Calculated properties

Crystal, Space group, System, Theory, Remark, Mean electron effective mass [electron masses]
orthorhombic ordered SrZr0.5Ti0.5O3, "Pmm2, #25", -, r2SCAN, -, 1.94
Al3As2Sb, P3m1, -, PBEsol, doubtful, 0.10
hexagonal ordered CuIn0.5Ga0.5O2, "P-6m2, #187", -, r2SCAN+D4, -, 0.53
rhombohedral CsGeBr3, R3m, +0.75% shear strain between [0001] and [11-20], r2SCAN+D3(BJ), -, 0.14
tetragonal Lu2ScAlO6, "I4/m, #87", at a pressure of 8 GPa, PBE, -, 0.87
monoclinic CdZn2SeTe2, "Cm, #8", +1.2% isotropic strain within the (010) plane, r2SCAN, -, 0.10
rhombohedral ordered In0.5Al0.5N, "R3m, #160", [0001] axis strained uniaxially by +0.8%, PBE+D3, -, 0.11
Na2MgSe2, Ibam, -, LDA, -, 0.19